Formula, Symmetry, Case, Functional, Energy relative to the Imm2 ordering with 33% unlike pairs [meV atom⁻¹]
NbP2Ta, Imm2, "Imm2 chemical order, 50% hetero-pairs", GGA-PBE, -0.663